With r2SCAN, we obtain for Ba2PtIn6 (P-3m1) a mean imaginary part of the interband dielectric function from 800 to 2500 nm of 46.
With r2SCAN, we obtain for La2Pd4AuSb3 (No. 115) a mean imaginary part of the interband dielectric function from 800 to 2500 nm of 28.
With r2SCAN, we obtain for HfMnGe (I4/mmm) a mean imaginary part of the interband dielectric function from 800 to 2500 nm of 26.
With r2SCAN, we obtain for Sc2B3C (No. 25) a mean imaginary part of the interband dielectric function from 800 to 2500 nm of 8.8.
With r2SCAN, we obtain for YScZn10 (No. 47) a mean imaginary part of the interband dielectric function from 800 to 2500 nm of 21.
With r2SCAN, we obtain for Zr3TaRu4 (No. 47) a mean imaginary part of the interband dielectric function from 800 to 2500 nm of 32.
Calculations on Zr3Al4C6 (R-3m) with r2SCAN yield a mean imaginary part of the interband dielectric function from 800 to 2500 nm of 12.
Calculations on Sc2VC3 (Pbam) with r2SCAN yield a mean imaginary part of the interband dielectric function from 800 to 2500 nm of 25.
With r2SCAN, we obtain for SrZnSi2 (No. 63) a mean imaginary part of the interband dielectric function from 800 to 2500 nm of 19.
With r2SCAN, we obtain for LaMoRuP2 (No. 119) a mean imaginary part of the interband dielectric function from 800 to 2500 nm of 26.
Calculations on LaNi2SbAs (P4/nmm) with r2SCAN yield a mean imaginary part of the interband dielectric function from 800 to 2500 nm of 33.
Calculations on Sc2AlGe2 (No. 127) with r2SCAN yield a mean imaginary part of the interband dielectric function from 800 to 2500 nm of 25.